{"compound": "orthorhombic CoFe₃Ni₈", "space_group": "Fmmm, #69", "method": "r²SCAN", "magnetization M [μ_B/atom]": 1.36}